| Crystal | Space group | Case | Method | Remark | Surface energy [J/m2] | experiment |
|---|---|---|---|---|---|---|
| ScNbRu2 | F-43m | (100) surface | r2SCAN | - | 1.43 | - |
| orthorhombic ferric oxide | Pbcn | (101) face | r2SCAN | - | 0.90 | Fe2O3 (haematite, R-3c): mean surface energy 1.357 J/m² (surface free energy in vacuo) |
| triclinic Ni7RhAs7Se8S | P1 | (100) face | r2SCAN | - | 0.44 | - |
| triclinic YWO4 (yttrium tungsten oxide) | P-1 | (11-1) face | r2SCAN | - | 1.01 | - |
| 2H-copper indium oxide | P63/mmc | (20-21) face | r2SCAN | may be polar | 1.11 | - |
| tetragonal Ti2Ru4AlSi (titanium ruthenium aluminum silicide) | P4/mmm | (111) face | r2SCAN | - | 2.84 | - |
| monoclinic Sr2MgTaO5F | Cm | (310) face | r2SCAN | - | 1.17 | - |
| orthorhombic ZrRhSb (zirconium rhodium antimonide) | Pnma | (210) face | r2SCAN | - | 1.38 | - |
| monoclinic K2Cd3Te4 (potassium cadmium telluride) | C2/c | (100) face | r²SCAN+rVV10 | may be polar | 0.70 | - |
| orthorhombic ordered Hg0.75Cd0.25Se | Pmn21 | (010) face | r²SCAN+rVV10 | - | 0.27 | - |
| Ge2P2Se6 | P21/c | (10-1) surface | r²SCAN+D4 | - | 0.16 | - |
| tetragonal Na6HgTe3 (sodium mercury telluride) | I4/mmm | (101) face | r²SCAN+rVV10 | - | 0.33 | - |
| tetragonal OsPt3Si2 (osmium platinum silicide) | P-4m2 | (001) face | r2SCAN | - | 1.97 | - |
| rhombohedral Ba3Sn2Te6 (barium tin telluride) | R-3c | (0001) face | r2SCAN | - | 0.24 | - |
| orthorhombic WMo2Ni3Pd3 intermetallic | Pmmn | (310) face, spin polarization neglected | r2SCAN | - | 2.20 | - |
| orthorhombic Ta2Ni10PoTeSe2 | Amm2 | (001) face, spin polarization neglected | r²SCAN+rVV10 | - | 0.27 | - |
| triclinic LuY2CuO6 (lutetium yttrium copper oxide) | P-1 | (1-10) face | r2SCAN | - | 0.97 | - |
| monoclinic GdIn7Se19S | P21 | (20-1) face | r²SCAN+rVV10 | - | 0.14 | - |
| hexagonal ZnTiV2N2 (zinc titanium vanadium nitride) | P63/mmc | (0001) face | r2SCAN | - | 2.06 | - |
| rhombohedral Li13InNb14O28 (lithium indium niobium oxide) | R3 | (0001) face | r2SCAN | may be polar | 1.07 | - |
| rhombohedral Sr2Ir5Ga2 intermetallic | R-3m | (11-26) face | r2SCAN | - | 1.61 | - |
| Ni3Hg2Ga2 | I4/mmm | (001) surface, no spin | r2SCAN | - | 0.55 | - |
| orthorhombic Th2Tc3CoSi4 (thorium technetium cobalt silicide) | Ccce | (021) face, spin polarization neglected | r2SCAN | - | 1.78 | - |
| triclinic Sr16Ge3As2Te7 | P1 | (10-1) face | r²SCAN+rVV10 | may be polar | 0.69 | - |